Simulation summary

formula & symmetry & theory & result \\
\hline
lithium zirconium chloride & P-31m, no. 162 & r2SCAN meta-GGA & high-frequency dielectric constant ε_∞ 3.46 \\
sodium tetrafluoroborate & I41/a, no. 88 & r2SCAN meta-GGA & high-frequency dielectric constant ε_∞ 1.82; minimum optical vibrational frequency 102 cm⁻¹; highest Γ-point phonon frequency including LO–TO splitting 1174 cm⁻¹; polar coupling factor 1/ε(∞) − 1/ε(0) 0.382 \\
RbB2F7 & P-1, no. 2 & r2SCAN meta-GGA & high-frequency dielectric constant ε_∞ 1.84 \\
RbNaSiO3 & Pc & r2SCAN meta-GGA & high-frequency dielectric constant ε_∞ 2.48; lowest optical phonon frequency at Γ 40 cm⁻¹; highest Γ-point phonon frequency including LO–TO splitting 1097 cm⁻¹; average frequency ω_avg of the polar lattice vibrations 122 cm⁻¹ \\
barium indium nitride (Ba3In2N4) & C2/c, no. 15 & r2SCAN meta-GGA & high-frequency dielectric constant ε_∞ 7.05; lowest optical phonon frequency at Γ 49 cm⁻¹; highest Γ-point phonon frequency including LO–TO splitting 560 cm⁻¹ \\
potassium silver arsenide (K2AgAs) & Cmcm, no. 63 & r2SCAN meta-GGA & high-frequency dielectric constant ε_∞ 6.27 \\
Ca2(CN2)I2 & C2/m, no. 12 & r2SCAN meta-GGA & high-frequency dielectric constant ε_∞ 3.45 \\
ordered K1.5Na0.5BeF4 & P-3m1, no. 164 & r2SCAN meta-GGA & high-frequency dielectric constant ε_∞ 1.91 \\
LuTiO3I & C2/m, no. 12 & r2SCAN meta-GGA & high-frequency dielectric constant ε_∞ 4.43 \\
sodium beryllium phosphide (NaBe4P3) & P4/mmm, no. 123 & r2SCAN meta-GGA & high-frequency dielectric constant ε_∞ 7.70 \\
delafossite LuAgO2 & R-3m & r2SCAN meta-GGA & high-frequency dielectric constant ε_∞ 4.84; lowest optical phonon frequency at Γ 76 cm⁻¹; highest Γ-point phonon frequency including LO–TO splitting 639 cm⁻¹ \\
CsWF7 & R3 & r2SCAN meta-GGA & high-frequency dielectric constant ε_∞ 2.24; lowest optical phonon frequency at Γ 42 cm⁻¹; highest Γ-point phonon frequency including LO–TO splitting 700 cm⁻¹ \\
BiSb3O6 & P1, no. 1 & r2SCAN meta-GGA & high-frequency dielectric constant ε_∞ 4.92 \\
cobalt aluminum vanadium oxide (CoAlV2O8) & P2, no. 3 & r2SCAN meta-GGA & high-frequency dielectric constant ε_∞ 10.01; lowest optical phonon frequency at Γ 61 cm⁻¹; highest Γ-point phonon frequency including LO–TO splitting 810 cm⁻¹; lowest IR-active phonon frequency 61 cm⁻¹; birefringence in the static limit 7.94 \\
ordered Cs0.5Na0.5AcO2 & R3m, no. 160 & r2SCAN meta-GGA & high-frequency dielectric constant ε_∞ 3.53; lowest optical phonon frequency at Γ 25 cm⁻¹; highest Γ-point phonon frequency including LO–TO splitting 486 cm⁻¹; average frequency ω_avg of the polar lattice vibrations 154 cm⁻¹; phonon contribution to the static relative permittivity 12.7 \\
barium platinum selenide (BaPtSe6) & R-3, no. 148 & r2SCAN meta-GGA & high-frequency dielectric constant ε_∞ 11.46 \\
francium magnesium fluoride (FrMgF3) & Pm-3m, no. 221 & HSE06 hybrid DFT & high-frequency dielectric constant ε_∞ 2.45; lowest optical phonon frequency at Γ 138 cm⁻¹; highest Γ-point phonon frequency including LO–TO splitting 408 cm⁻¹ \\
sodium calcium aluminum oxide (NaCa4Al3O9) & R-3, no. 148 & r2SCAN meta-GGA & high-frequency dielectric constant ε_∞ 3.02; minimum optical vibrational frequency -108 cm⁻¹; highest Γ-point phonon frequency including LO–TO splitting 943 cm⁻¹ \\
HgPO2F2 & P-1, no. 2 & r2SCAN meta-GGA & high-frequency dielectric constant ε_∞ 2.85 \\
β-lithium sulfate & - & r2SCAN meta-GGA & high-frequency dielectric constant ε_∞ 2.19; minimum optical vibrational frequency 75 cm⁻¹; highest Γ-point phonon frequency including LO–TO splitting 1228 cm⁻¹; polar coupling factor 1/ε(∞) − 1/ε(0) 0.229 \\
bismuth tantalate & C2/c, no. 15 & DFT (PBEsol) & high-frequency dielectric constant ε_∞ 6.37; lowest optical phonon frequency at Γ 77 cm⁻¹; highest Γ-point phonon frequency including LO–TO splitting 763 cm⁻¹; average frequency ω_avg of the polar lattice vibrations 127 cm⁻¹ \\
potassium zinc scandium telluride (KZnScTe3) & Cmmm, no. 65 & r2SCAN meta-GGA & high-frequency dielectric constant ε_∞ 6.97; minimum optical vibrational frequency -24 cm⁻¹; highest Γ-point phonon frequency including LO–TO splitting 247 cm⁻¹; highest principal index of refraction 2.84; maximum principal-axis Born charge Z* for Sc 5.01 e \\
scandium chloride & P63/mcm, no. 193 & r2SCAN meta-GGA & high-frequency dielectric constant ε_∞ 2.89; minimum optical vibrational frequency 46 cm⁻¹; highest Γ-point phonon frequency including LO–TO splitting 409 cm⁻¹; highest principal index of refraction 1.86; maximum principal-axis Born charge Z* for Sc 4.93 e \\
hafnium(IV) nitride & R-3m, no. 166 & r2SCAN meta-GGA & high-frequency dielectric constant ε_∞ 8.81 \\
calcite-type ScBO3 & R-3c & r2SCAN meta-GGA & high-frequency dielectric constant ε_∞ 3.63; minimum optical vibrational frequency 188 cm⁻¹; highest Γ-point phonon frequency including LO–TO splitting 1383 cm⁻¹; polar coupling factor 1/ε(∞) − 1/ε(0) 0.200 \\
Lu(BF4)F2 & Pbca & r2SCAN meta-GGA & high-frequency dielectric constant ε_∞ 2.00; lowest optical phonon frequency at Γ 34 cm⁻¹; highest Γ-point phonon frequency including LO–TO splitting 1174 cm⁻¹ \\
delafossite AgScO2 & R-3m & r2SCAN meta-GGA & high-frequency dielectric constant ε_∞ 5.37; minimum optical vibrational frequency 93 cm⁻¹; highest Γ-point phonon frequency including LO–TO splitting 687 cm⁻¹; highest principal index of refraction 2.35; maximum principal-axis Born charge Z* for Sc 4.29 e \\
KSr2IO6 & R-3 & r2SCAN meta-GGA & high-frequency dielectric constant ε_∞ 3.10 \\
Pr4O4Se3 & Amm2, no. 38 & r2SCAN meta-GGA & high-frequency dielectric constant ε_∞ 7.17; lowest optical phonon frequency at Γ 47 cm⁻¹; highest Γ-point phonon frequency including LO–TO splitting 519 cm⁻¹; average frequency ω_avg of the polar lattice vibrations 79 cm⁻¹ \\
ScOI & C2/m & r2SCAN meta-GGA & high-frequency dielectric constant ε_∞ 4.69 \\
Ca2HoTaO6 & P21/c & r2SCAN meta-GGA & high-frequency dielectric constant ε_∞ 4.08; lowest optical phonon frequency at Γ 76 cm⁻¹; highest Γ-point phonon frequency including LO–TO splitting 795 cm⁻¹; average frequency ω_avg of the polar lattice vibrations 124 cm⁻¹ \\
SrAlSiH & P3m1, no. 156 & r2SCAN meta-GGA & high-frequency dielectric constant ε_∞ 11.28; lowest optical phonon frequency at Γ 152 cm⁻¹; highest Γ-point phonon frequency including LO–TO splitting 1357 cm⁻¹; average frequency ω_avg of the polar lattice vibrations 205 cm⁻¹ \\